Simulation summary

Compound	Symmetry	System	Theory	Remark	Result
Mg4MnPd5	P4/mmm	(110) surface plane, 6.4 Å thin film	DFT-PBEsol	not the ground state; doubtful	density of states within about 0.2 eV of the Fermi level 0.495 states/eV per atom
Cr3V5	P4/mmm	-	DFT-HSE06	-	density of states within about 0.2 eV of the Fermi level 0.957 states/eV per atom
S2Sc6Se3Si	C2/m	(010) surface plane, 5.6 Å thin film	DFT-HSE06	-	density of states within about 0.2 eV of the Fermi level 0.312 states/eV per atom
Ba3Ga2Pd2	Immm	(100) surface plane, 8.7 Å thin film	WC	-	density of states within about 0.2 eV of the Fermi level 0.675 states/eV per atom
Al4Co2PtRu	-	(11-20) slab, slab thickness ca. 8 Å, Miller indices {110} referred to the underlying cubic lattice	DFT-HSE06	doubtful	density of states within about 0.2 eV of the Fermi level 0.300 states/eV per atom
Ag2Cu3	P4/mmm	(101) surface plane, 8.3 Å thin film	MS1	doubtful	density of states within about 0.2 eV of the Fermi level 0.333 states/eV per atom
Au3Cu2Ge	P4/mmm	(110) surface plane, 8.8 Å thin film	DFT-r2SCAN	doubtful	density of states within about 0.2 eV of the Fermi level 0.265 states/eV per atom
CoCuPt2	R-3m	-	DFT-r2SCAN	-	density of states within about 0.2 eV of the Fermi level 0.733 states/eV per atom; mean Fermi velocity 4.922 10⁵ m/s; spin polarisation near the Fermi level -53.21 %; largest spin moment on one atom 2.103 μB